First-principles data

Task: estimate the hybrid DFT (HSE06) result for extra O atom at an interstitial site near the amorphous Al2O3/amorphous InGaZnO4 interface (a-InGaZnO4 at 6.0 Å from interface 2, charge state +2: 2 O, charge state -2: 1 Ga + 3 In + 1 Zn) (remark: one site in one model; a metastable level; includes a wider rearrangement of the stack; not converged with the cell's size; this method missed its lab check; includes rebonding).
Answer: optical (vertical) transition level ε_opt(-1→-2) with respect to the valence band maximum of amorphous InGaZnO4 3.51 eV, reorganization energy in the final charge state, q = -1 → -2 2.25 eV and mass-weighted distortion ΔQ (-1/-2) 15.0 amu^½ Å